DFT results

## hexagonal Ca6NiSb2 (10-10) (space group P-62m), 14.2 Å thick
HSE results
electronic density of states near the Fermi level (within about 0.2 eV): 0.391 states/eV per atom

## monoclinic La2Ni2Ga (010) (space group C2/c), 8.2 Å thick
EV93 results
electronic density of states near the Fermi level (within about 0.2 eV): 0.816 states/eV per atom

## tetragonal WRu3 (100) (space group I4/mmm), 7.6 Å thick
r²SCAN results
electronic density of states near the Fermi level (within about 0.2 eV): 1.155 states/eV per atom

## orthorhombic Pd3AuIn (space group Cmcm)
HSE results
electronic density of states near the Fermi level (within about 0.2 eV): 0.305 states/eV per atom

## half-Heusler HoNiBi
PBEsol+U results
electronic density of states near the Fermi level (within about 0.2 eV): 2.413 states/eV per atom
Fermi-surface average of vF: 1.183 10⁵ m/s
spin polarization P close to the Fermi level: -70.01 %
largest local magnetic moment (spin contribution): 3.376 Bohr magnetons

## hexagonal Ca6AuSb2 (space group P-62m)
r2SCAN+SOC results
remark: doubtful: the k-mesh, or the interpolation on it, may be too coarse
electronic density of states near the Fermi level (within about 0.2 eV): 0.243 states/eV per atom

## Ca2YAu3 (space group Cmmm), (010) surface, 15.2 Å film
LDA results
electronic density of states near the Fermi level (within about 0.2 eV): 0.604 states/eV per atom

## tetragonal LaPdGeN (100) (space group P4/nmm), 5.9 Å thick
HISS results
electronic density of states near the Fermi level (within about 0.2 eV): 0.374 states/eV per atom